DFT results

We ran r2SCAN+rVV10 on neutral interstitial P in In1 Na1 P1 (C2/m) (pure-element reservoirs, 36-atom supercell) (remark: doubtful) and found that its formation energy E_f is 1.01 eV. We ran r²SCAN on a thin film exposing the (010) face of Cs2 Se1 (thickness of about 10 Å, with substitution of the outermost Cs by Rb) and found that its calculated min. direct gap is 2.269 eV. We ran HSE06 on a C dopant on a N site (site 3 of 8) in Al3 Ga4 In1 N8 (Pm) (1 of 16 replaced) and found that its calculated maximum gap around the Fermi energy is 2.603 eV and its calculated gap between the highest occupied and lowest unoccupied levels is 0.000 eV. When the (100) facet of Ga1 Rh1 Ru1 Ta1 (I4̄m2) (slab thickness = 10.3 Å) is calculated with r2SCAN+SOC, the average DOS within approximately ±0.2 eV of the Fermi level is 0.625 states/eV per atom. We ran HSE06 on a neutral Cu vacancy (site 2 of 3) in La2Cu4AlSn3 (P-4m2) (30-atom cell) and found that its average DOS within approximately ±0.4 eV of the Fermi level is 0.349 states/eV per atom. When a neutral La vacancy in La2Pd4Zn3In (P-4m2) (30-atom cell) is calculated with r2SCAN+SOC, the average DOS within approximately ±0.4 eV of the Fermi level is 0.529 states/eV per atom. When Cs3AlGa2Bi3H3 (R3) is calculated with HISS+SOC, the calculated band gap is 0.26 eV. When a two-dimensional (2D) nanosheet of Mo1 Pt1 Se6 V1 (Cm) (layer count 2) is calculated with rMS-RPBEl, the average DOS within approximately ±0.2 eV of the Fermi level is 0.407 states/eV per atom.